DFT results

r2SCAN+rVV10 shifted to the HSE06 gap run on Er2GeCl2 (P-3m1) (remark: 4f levels left out) finished: computed onset above band gap = 0.57 eV, onset of direct absorption at 10 per μm = 1.00 eV, direct absorption at 589 nm = 37 per μm, efficiency of an ideal solar cell 0.5 μm thick by direct absorption = 5.8 %
r2SCAN shifted to the HSE06 gap run on LaZnSbO (P4/nmm) finished: computed onset above band gap = 1.45 eV, onset of direct absorption at 10 per μm = 2.70 eV, direct absorption at 589 nm = 2.1 per μm, efficiency of an ideal solar cell 0.5 μm thick by direct absorption = 3.7 %